Crystal  Symmetry  System  Method  Remark  Result
tetragonal HfPdAgSi2  I-4m2, No. 119  fixed HfPdCuSi2 cell  GGA-PBEsol  -  N(E) within ~0.2 eV of E_F 0.277 states/eV per atom; isotropically averaged Drude plasma energy 4.797 eV; ab-plane unscreened plasma frequency 4.676 eV; c-axis unscreened plasma energy 5.031 eV; ρ × λ (directional average) 14.15 10⁻¹⁶ Ω m²; basal-plane resistivity scaling figure of merit (ρ_0λ) 14.88 10⁻¹⁶ Ω m²
rhombohedral MgHg3ZnTe5  R3m, No. 160  +1.2% uniaxial deformation along [11-20]  HISS  -  theoretical electronic band gap 0.82 eV
tetragonal NbFe4  I4/mmm, No. 139  -  r2SCAN meta-GGA  -  mass per unit volume 8.112 g/cm³; mean nearest-neighbor separation 2.531 Å; a 2.989 Å; cell length c 14.49 Å; mean distance between the niobium site and the 8 closest atoms 2.640 Å
hexagonal ordered NiGa0.5Al0.5  P63/mmc, No. 194  -  DFT-LDA  doubtful: it includes the strain energy of another functional's geometry  relative energy vs. the Fm-3m polymorph 42.66 meV per atom
rhombohedral ZrTi2TaN4  R3m, No. 160  -  HSE06 hybrid DFT  doubtful: it includes the strain energy of another functional's geometry  E_form -1.59 eV atom⁻¹
hexagonal BaBr2  P-62m  +3% uniaxial strain along [1-100], other dimensions held  GGA-PBEsol  -  E_strain 4.236 meV per atom; uniaxial tensile stress (negative in compression) 1.335 GPa
orthorhombic BaPtGaSn2  Fmm2, No. 42  -  AM05  -  cell volume per atom 24.5 Å^3/atom
InGaSb2  P-4m2  -  DFT-LDA  -  cell volume per atom 30.7 Å^3/atom
hexagonal RuRh3  P-6m2, No. 187  -  DFT-LDA  -  N(E) within ~0.2 eV of E_F 1.350 states/eV per atom; mean carrier speed at the Fermi energy 4.046 10⁵ m/s
orthorhombic ZnGePAs  I212121, No. 24  -  r2SCAN meta-GGA  -  theoretical electronic band gap 1.19 eV
monoclinic ScAlB2N4  Pm, No. 6  -  AM05  -  electron effective mass m* 2.05 m0
rhombohedral HgSiF6  R-3, No. 148  -  r2SCAN meta-GGA  -  hole effective mass (harmonic mean over directions) 2.660 m0; G_H 15.46 GPa; polycrystalline Young's modulus (Hill) 39.98 GPa; C11 53.37 GPa; C12 11.19 GPa
monoclinic SrGe  P21/m, No. 11  -  HSE06 hybrid DFT  -  theoretical electronic band gap 0.00 eV
trigonal BaSrS2O8  P-3m1, No. 164  -  HSE06+BSE  -  binding energy E_b of the lowest-energy direct exciton 1.182 eV; refractive index at 589 nm including excitonic effects 1.647
orthorhombic CsBeBr3  Cmc21, No. 36  -  GW (G₀W₀@HSE06)  -  theoretical electronic band gap 7.39 eV
tetragonal Ag2HgGeTe4  I-4, No. 82  (001) plane strained biaxially by +0.75%  r2SCAN meta-GGA  -  a 6.470 Å; cell length c 12.41 Å; mass per unit volume 6.389 g/cm³; mean nearest-neighbor separation 2.697 Å; shortest Ge nearest-neighbour distance 2.628 Å; distance from germanium to the furthest atom in its first coordination sphere 2.628 Å